HfO₂, polar orthorhombic Pca21 structure, O sublattice 6.25% vacant with no charge compensation, Hf₃₂O₆₀ supercell, zero stress | r2SCAN+rVV10 | V per cation 32.79 Å^3 | d_polar, anion average, referenced to fluorite sites 0.319 Å
fluorinated anatase TiO2(101), with 10.3 F per nm², reaction Ti(acac)3* + F* → Ti vacancy + TiF(acac)3(g) at a top Ti atom (originally bonded to 4 O and 2 F), 1.16 nm² cell | rev-vdW-DF2//r2SCAN+rVV10 (remark: not checked against measurements; a state may be metastable; crowded by its periodic images) | etch product desorption energy 2.81 eV
adsorbed SiH₃Cl on Si/Ti-terminated Ti₅Si₃(0001) | detailed balance with unit sticking on optB88-vdW//rev-vdW-DF2 (remark: the same calculation in rev-vdW-DF2 missed its lab check on binding energies; the program warned about an electronic state) | lg(k_des/s⁻¹) at T = 200 °C -9.8 | lg(k_des/s⁻¹) at T = 300 °C -5.2 | lg(k_des/s⁻¹) at T = 400 °C -2.0
monolayer SnSe (SnS type), at +2% strain along the armchair axis with the other axis held, uniform polarization reversal at fixed lattice, s is the path length over all atoms | r2SCAN+rVV10 (remark: not checked against measurements) | polar displacement of the metal atoms along the armchair direction at s = 0.12 Å 0.35 Å | polar displacement of the metal atoms along the armchair direction at s = 0.26 Å 0.25 Å | polar displacement of the metal atoms along the armchair direction at s = 0.43 Å 0.12 Å | polar displacement of the metal atoms along the armchair direction at s = 0.57 Å 0.04 Å | polar displacement of the metal atoms along the armchair direction at s = 0.69 Å 0.00 Å
the reaction RhO(CH2CHCHCH2)* → RhO* + CH2CHCHCH2* on Rh(111) | optB88-vdW//rev-vdW-DF2 (remark: the same calculation in rev-vdW-DF2 missed its lab check; close to its periodic image, so may depend on the cell's size) | energy barrier for the surface reaction from the adsorbed initial state 0.56 eV
H atom transfer from adsorbed SiH₃F to the Si-terminated C54-TiSi₂(111) surface, leaving SiH₂F* | r2SCAN+rVV10//rev-vdW-DF2 (remark: not checked against measurements) | ΔE_rxn (species adsorbed separately) -0.28 eV
cobalt monosilicide [P2₁3], free-standing 1.1 nm thick (100) film, 20 atomic planes, top and bottom both Co/Si-terminated, each 0.87 Å from the next Co/Si layer inward as cut, ordered overlayer of 5.2 O adatoms per nm² on the upper surface | DFT (r2SCAN) (remark: magnetic here, unlike the bulk, perhaps spuriously) | relaxed interlayer spacing d_1,2 (layers numbered from the top) 0.001 Å | relaxed interlayer spacing d_2,3 (layers numbered from the top) 0.389 Å | relaxed interlayer spacing d_3,4 (layers numbered from the top) 0.539 Å
Si(100)-(2×1), with one H on each dimer atom, reaction Si-H* + Ru(EtCp)2 → Si-Ru(EtCp)* + EtCpH (Ru(EtCp)2 = bis(ethylcyclopentadienyl)ruthenium) at a full inhibitor layer of butylphosphonic acid (bound by BuPO3H2 + H* → PC4H10O3* + H2; 5.1 per nm²), 1.18 nm² cell, gas at 10 Pa | transition-state theory on rev-vdW-DF2//r2SCAN+rVV10 (remark: not checked against measurements; a surface atom is drawn up, over an unknown barrier; from a constrained structure, not a true saddle; its electronic state is in doubt; other bonds change too; with estimated vibrations) | activation energy for reaction out of the adsorbed state from the Arrhenius equation at 250 °C 5.83 eV | log10 of the surface reaction rate constant relative to the adsorbed state, k in s⁻¹, T = 250 °C -44.8 | log10 of the reaction probability at 250 °C -58.8
niobium trialuminide [I4/mmm], Al on the Nb site, Al3Ti-type structure | PBEsol + defect scattering theory (remark: not checked against measurements; only the initial slope, as a whole at.% may add far less; may not be converged with the cell's size) | direction-averaged residual resistivity per atomic percent in the dilute limit 225 μΩ cm per at.%
EtOH adsorbed on a free monolayer of WS2, coverage 0.72 × 10¹⁴ cm⁻², molecular state | ωB97M-V//r2SCAN+rVV10 (remark: not checked against measurements) | adsorption energy, negative when adsorption is favourable -0.33 eV
a-Y₂Si₂O₇, reaction Y-O + H2O → Y-OH + H-O of one molecule with one Y-O bond, one representative scissile bond (2.19 Å), attacked Y centre bound to 7 O, leaving-group O bound to 1 Si and 2 Y at 108° and 141° to the scissile bond | r2SCAN+rVV10 (remark: a learned potential made the glass; other bonds change too) | zero-point correction ΔE_ZPE for the intact molecule adjacent to the bond before reaction (vs. isolated molecule and pristine glass) 0.11 eV
Pb single atom on pristine 1T-phase PtSe₂ monolayer, free-standing | r2SCAN+rVV10 (remark: not checked against measurements) | through-plane migration barrier across the sheet from the landing site 2.66 eV | cross-layer diffusion barrier from the global-minimum site 2.91 eV
YAl₃N₄ [Cm], Ru at an interstitial site, chemically ordered alloy | r2SCAN with HSE06 band edges (remark: a lower state may be missing; a further charge may be stable; the guest may have taken a host atom's site) | highest stable defect charge state 4 e
O on As's site in free-standing monolayer arsenene (buckled honeycomb) | dielectric-dependent range-separated hybrid r2SCAN (remark: such values missed their lab check) | (+1/0) level relative to the valence band maximum 0.38 eV | (+1/0) level's depth below the conduction band minimum 2.71 eV | defect level ε(+1/0) with respect to the vacuum level -5.92 eV | (0/-1) level relative to the valence band maximum 2.19 eV | (0/-1) level's depth below the conduction band minimum 0.90 eV | defect level ε(0/-1) with respect to the vacuum level -4.11 eV
substrate-free film of 3 cation layers cut parallel to (0001) from a wurtzite-type AlN crystal (P63mc), 2×2 surface unit cell, area 33 Å², 3 F⁻ added to the positively charged face and an equal number of H⁺ to the negatively charged face | r2SCAN+rVV10 (remark: not checked against measurements; rough, as the bare film leaves this phase) | HF uptake energy of the bare film, normalised to the number of charge pairs placed on its faces (negative if favourable) -2.850 eV
Si (Fd-3m) with C on 0.463% of the Si sites (2.3×10²⁰ cm⁻³), periodic array of neutral dopants, at the undoped r2SCAN lattice, no spin-orbit coupling | DFT (r2SCAN) (remark: the same calculation in HSE06 missed its lab check) | calculated energy gap change due to doping, between the band edges of host character 0.003 eV
amorphous indium gallium zinc oxide with an atomic ratio of In:Ga:Zn = 4:2:3, In atom (bonded to 5 O and 1 H; to 5 O without the defect; 2.12 Å from the defect) at interstitial H (charge -1; as H on metal; nearest metals In at 1.9 Å, In at 2.1 Å, In at 3.0 Å, Zn at 3.3 Å and Ga at 3.6 Å) | HSE06 on r2SCAN geometries (remark: such values missed their lab check, which had only other elements; a learned potential made the glass; usually not the lowest form at this charge) | ¹¹⁵In NQCC (C_Q) -278 MHz
single N-for-O substitution in an amorphous oxide with cation composition In:Ga:Zn = 1:1:4, O site, host d(O–Zn) = 1.94, 1.99, 2.01, 2.02 Å, E_F = E_CBM, μ = ½E(N₂) and ½E(O₂) | HISS (remark: a learned potential made the glass; not checked against measurements, and a related check on crystals missed; one site in one model; may include the glass's own relaxation) | formation energy in charge state -1 3.65 eV
a parallel bilayer of H-MoTe2 sliding from AbA BcB to AbA CaC stacking, at -1% biaxial strain, sites lettered from the bottom, anions in capitals | DFT (LDA) (remark: not checked against measurements) | 2D elastic tensor component C11 of one layer 104.5 N/m | 2D elastic tensor component C12 of one layer 21.1 N/m
doubly H-occupied O vacancy in amorphous indium gallium zinc oxide (In:Ga:Zn = 2:1:1), site mean | HISS + transition-state theory with r2SCAN prefactors (remark: a learned potential made the glass; not checked against measurements; a larger cell would probably lower r2SCAN's barrier at some sites) | log10 of the rate per second for two metal-bound H converting to H₂, lowest-barrier path, charge 0, at 100 °C -7.8 | log10 of the rate per second for two metal-bound H converting to H₂, lowest-barrier path, charge 0, at 250 °C -1.7 | log10 of the rate per second for two metal-bound H converting to H₂, lowest-barrier path, charge 0, at 400 °C 1.7
hydroxylated α-cristobalite SiO₂(101) (single silanols, 4.9 OH/nm²), C atom (in a molecule with no bond to the surface; bonded to 2 H and 2 C; C-C 1.49 to 1.52 Å) of intact adsorbed butanal, adsorbate coverage of 0.61 per nm² | r2SCAN ΔSCF on r2SCAN+rVV10 geometries (remark: its lab check passed, but had no case like this; at best metastable, as a reacted form is lower) | C 1s XPS peak position on a binding-energy scale zeroed at the adsorbate-free surface's vacuum level and calibrated with one measured line 291.25 eV
a-In-Zn-O (cation ratio In:Zn = 1:5), O atom (of a hydroxyl; neighbours Zn at 1.98 Å (which has 3 O), Zn at 2.06 Å (5 O), In at 2.27 Å (7 O); H at 0.972 Å; 0.97 Å from the defect) at interstitial H (charge -1; as a hydroxyl; nearest metals Zn at 2.4 Å, Zn at 2.5 Å, Zn at 2.5 Å, Zn at 2.5 Å and Zn at 2.6 Å) | DFT (r2SCAN) (remark: such values missed their lab check; a learned potential made the glass; it may ionize in a larger cell; metals trap two of the electrons, and in HSE06 such forms are almost never as stable as charge +1) | oxygen-17 quadrupolar coupling C_Q -6.59 MHz | quadrupole asymmetry parameter η 0.27
layered hexagonal phase of Al₀.₇₅Sc₀.₂₅N with an yttrium cation fraction of 2.08%, constrained to stay flat, relaxed lattice parameters and positions (zero stress), one Al₃₅Sc₁₂YN₄₈ SQS, no configurational averaging | r2SCAN+rVV10 | effective coordination number of N 4.6 | average first-shell bond length of N 2.002 Å
gaseous Ir(C2H4)(CO)⁻, singlet, anion of: carbonyl(ethylene)iridium | ωB97X-D3(BJ) | distance from the Ir centre to the nearest ligand C atom 1.817 Å | longest center-to-ligand Ir–C distance 2.139 Å | C-Ir-C2H4 angle 134 degrees
amorphous MoO₃ surface bearing 4.1 OH groups per square nanometer, a model of the native oxide on Mo metal, reaction O-H* + Ru(C6H6)(chd) → O-Ru(C6H6)(chd·H)* (Ru(C6H6)(chd) = (benzene)(1,3-cyclohexadiene)ruthenium), supercell area 1.46 nm², p_gas = 10 Pa | transition-state theory on optB88-vdW//r2SCAN+rVV10 (remark: r2SCAN+rVV10 missed its lab check on sticking probabilities; a lower path may exist; from a constrained structure, not a true saddle; its electronic state is in doubt; one patch of a glass that a learned potential made; with estimated vibrations) | activation energy for reaction out of the adsorbed state from the Arrhenius equation at 250 °C 1.53 eV | log10 of the surface reaction rate constant relative to the adsorbed state, k in s⁻¹, T = 250 °C -2.2 | log10 of the rate constant of the reverse reaction in s⁻¹ at 250 °C -1.1 | log₁₀ of the forward reaction rate per surface site (s⁻¹) at 250 °C, back reaction ignored -2.2
zinc orthostannate [P4₁22], Ca at the Sn position | DFT (r2SCAN) | QTAIM charge of the Ca atom with the defect in the -1 charge state 1.55 e | QTAIM charge of the Ca atom with the defect in the -2 charge state 1.54 e
polar Pca2₁ HfO₂ containing Ca on 3.12% of cation sites together with compensating O-site vacancies on 1.56% of O sites, (111) film, equibiaxial strain -2%, one SQS realization, cell contents Hf₃₁CaO₆₃ | DFT (PBEsol) (remark: not checked against measurements) | one third of the trace of the static dielectric tensor at fixed strain 21.3 | static dielectric constant normal to the film at fixed strain 23.1 | average ion-clamped dielectric constant ε_∞ 5.08 | κ along the long axis a (static, fixed strain) 18.9 | ε_b at fixed strain (static) 22.6 | static dielectric constant parallel to the polarization axis c at constant strain 22.4
CH₃C(O)OOH + Si(SiH₃)₃(SiH₂OH) → CH₃COOH + Si(SiH₃)₃(OSiH₂OH) (in water), 1 mol dm⁻³ in pure water, undissociated forms, no explicit solvent | r2SCAN-D4/SMD//B3LYP-D4 (remark: checked against only a few measurements) | ΔG of reaction (25 °C) -480.5 kJ/mol
amorphous indium gallium zinc oxide with an atomic ratio of In:Ga:Zn = 1:3:2, Ga atom (neighbours O at 1.83, 1.86, 1.88 and 1.93 Å; nearest metal Zn at 2.79 Å; 3.61 Å from the defect) at interstitial H (charge 0; as H on metal; nearest metals Zn at 1.7 Å, Ga at 2.8 Å, Ga at 2.8 Å, Zn at 3.0 Å and Zn at 3.1 Å) | LAK on r2SCAN geometries (remark: a learned potential made the glass; the structure isn't a minimum in HSE06; this form is never the stable one in HSE06) | s-like net spin within the atom's PAW radius -0.002 electrons | n_p↑ − n_p↓ within the atomic PAW sphere -0.002 electrons | on-site d spin population (PAW sphere) 0.001 electrons
unsupported 6-cation-layer (001) slab cleaved from ferroelectric o-HfO₂ (Pca21), polar axis ∥ c, 2 × (F⁻ added at the P+ face, O → F at the P− face)/26 Å², faces defined by as-cut P | one-shot HSE06 on r2SCAN+rVV10 orbitals and geometries (remark: not checked against measurements) | energy of the parent bulk crystal relative to the bulk monoclinic (P21/c) phase 71.9 meV per cation
α-AlF3(01-12) with one added AlF3 unit, reaction Al(PMe3)* + 3 F* → AlF3(PMe3)(g) at the added Al atom (originally bonded to 5 F), 1.92 nm² cell | r2SCAN+rVV10 (remark: not checked against measurements; a state may be metastable) | etch product desorption energy 2.83 eV
Mg-doped m-HfO₂ (P21/c), 3.12 cat% Mg, with 1.56% compensating O vacancies, lattice-matched to the polar phase's (111) plane under 0% biaxial strain, own minimum-energy orientation, cation disorder from a single Hf₃₁MgO₆₃ SQS | DFT (LDA) (remark: not checked against measurements; the monoclinic phase is strongly distorted) | relative energy (polar Pca2_1 film = 0) 55.6 meV per formula unit